DFT results

With r2SCAN meta-GGA, we obtain for PdAu$_3$Ga$_3$ in C2/m, No. 12 a R at λ = 450 nm of 61 %, a R at λ = 550 nm of 65 %, a R at λ = 633 nm of 66 % and a R at λ = 650 nm of 67 %.
Calculations on Sc$_2$MgC in R$\bar{3}$m, No. 166 with r2SCAN meta-GGA yield a R at λ = 450 nm of 52 %, a R at λ = 550 nm of 52 %, a R at λ = 633 nm of 47 % and a R at λ = 650 nm of 47 %.
Calculations on MnRhGa in P6$_3$/mmc, No. 194 with r2SCAN meta-GGA yield a R at λ = 450 nm of 47 %, a R at λ = 550 nm of 52 %, a R at λ = 633 nm of 57 % and a R at λ = 650 nm of 57 %.
Calculations on CaPd$_3$Cu$_2$ in P6/mmm, No. 191 with r2SCAN meta-GGA yield a R at λ = 450 nm of 57 %, a R at λ = 550 nm of 59 %, a R at λ = 633 nm of 62 % and a R at λ = 650 nm of 63 %.